First-principles data

With r2SCAN+SOC, we obtain for AlIn3Se4 [Pm-3m] (remark: doubtful: the cell and its end members may not have kept one structure) an energy of mixing from InSe and AlSe in the Fm-3m structure of 35.59 meV/atom.